DFT-r2SCAN gives the iron aluminum silicide Fe3Al2Si3 in P-1 an enthalpy of formation of -0.29 eV atom⁻¹.
DFT-r2SCAN gives BiScIrO6 in P-31c an enthalpy of formation of -1.73 eV atom⁻¹.
DFT-r2SCAN gives the copper chromium telluride Cu4CrTe4 in I-42m an enthalpy of formation of -0.12 eV atom⁻¹.
r2SCAN+rVV10 predicts that Y4BiAs3 in P63/mmc has an enthalpy of formation of -1.64 eV atom⁻¹.
DFT-r2SCAN gives the Y-Ag-Zn compound YAg3Zn in P2_1/m an enthalpy of formation of -0.23 eV atom⁻¹.
DFT-r2SCAN gives Sc4ZrIn3 in I4/mmm an enthalpy of formation of -0.41 eV atom⁻¹.
DFT-r2SCAN predicts that ZrIrGa4 in Cmcm has an enthalpy of formation of -0.49 eV atom⁻¹.
DFT-r2SCAN gives Sr2Pt4P3 in I-4m2 an enthalpy of formation of -1.04 eV atom⁻¹.
r2SCAN+rVV10 gives CsSrPSe4 in P21/m an enthalpy of formation of -1.22 eV atom⁻¹.
DFT-r2SCAN predicts that Nb2Ga3Al3 in P-4m2 has an enthalpy of formation of -0.41 eV atom⁻¹.
DFT-r2SCAN gives the palladium gallium telluride Pd6GaTe in P4/mmm an enthalpy of formation of -0.33 eV atom⁻¹.
DFT-r2SCAN gives the barium scandium osmium oxide BaScOsO6 in P312 an enthalpy of formation of -2.33 eV atom⁻¹.
r2SCAN+U+rVV10 predicts that the mercury manganese iodide HgMn3I8 in R-3m has an enthalpy of formation of -0.70 eV atom⁻¹.
r2SCAN+U gives the sodium uranium chloride Na2UCl6 in P4_2/mnm an enthalpy of formation of -2.11 eV atom⁻¹. Experiment gives Na2UCl6 (phase not stated) a formation enthalpy of -441.6 kcal/mol (298 K).
DFT-r2SCAN gives the Hf-Pd-Zn-Al compound Hf3Pd2ZnAl3 in P-62m an enthalpy of formation of -0.57 eV atom⁻¹.
r2SCAN+rVV10 predicts that the scandium telluride ScTe3 in P2_1/m has an enthalpy of formation of -0.80 eV atom⁻¹.